Simulation summary

formula	symmetry	case	theory	remark	result
NaYCd₂S₄(0001) surface	#164	-	r2SCAN meta-GGA	-	ionization potential 3.57 eV
Lu₄C₃(211) surface	#220	-	r2SCAN meta-GGA	may be polar	surface energy 1.76 J/m²
Al2Mo3N6	P63/mcm	(0001) surface	r²SCAN+rVV10	-	work function 3.38 eV
NaInTe₂	#140	-	Meep, on r²SCAN+rVV10 with the gap of HSE06	-	wire-grid extinction ratio at 248 nm 40.8 dB; wire-grid transmittance at 248 nm 42 %
Lu₂Ni₂O₇	#227	temperature: 300	r²SCAN+U	-	lattice thermal conductivity in its best direction at 300 K by the Boltzmann equation in r2SCAN+U 8.36 W/(m K); mean lattice thermal conductivity with one isotope of each element at 300 K by the Boltzmann equation in r2SCAN+U 8.39 W/(m K); share of the heat-carrying phonons' scattering that is by four-phonon collisions at 300 K by the Boltzmann equation in r2SCAN+U 12.5 %; free path beyond which half of the heat is carried at 300 K by the Boltzmann equation in r2SCAN+U 75.1 nm; lattice thermal conductivity along a at 300 K by the Boltzmann equation in r2SCAN+U 8.36 W/(m K); lattice thermal conductivity along b at 300 K by the Boltzmann equation in r2SCAN+U 8.36 W/(m K)
DySc2Ru2Ir	P4/mmm	-	r2SCAN meta-GGA	-	resistivity at 300 K of a square wire 8 nm wide in r2SCAN 11.7 μΩ cm
Ca2BiVO6	Cmc21	-	perturbation theory (r²SCAN)	-	electronic permittivity, as AMSET was given it 3.9
CsInO₂	#61	-	r²SCAN+rVV10	-	energy of formation -1.73 eV per atom
CaGdTiMoO₆	#4	-	r²SCAN+U	without LO-TO splitting	top optical phonon 732 cm⁻¹
Na₃BaTa₄O₁₂	#204	-	isotropic Eliashberg theory in r²SCAN	-	superconducting temperature by isotropic Eliashberg theory in r2SCAN 0.0 K
LiMnAlF₆(112̄0) surface	#150	-	r²SCAN+U	may be polar	surface energy 0.95 J/m²
AgGaGeSe₄	#82	-	r²SCAN+rVV10	-	bulk modulus 39 GPa
NiTe(112̄0) surface	#160	NSP calculation	r2SCAN meta-GGA	-	work function 4.72 eV
SnGe₄Se₅	#160	-	r²SCAN+rVV10	-	bulk modulus 38 GPa
ZnO(213̄0) surface	-	-	r2SCAN meta-GGA	-	surface energy 1.17 J/m²
NaHoS₂	#166	-	HSE06 hybrid DFT	4f levels left out	computed least direct gap 4.11 eV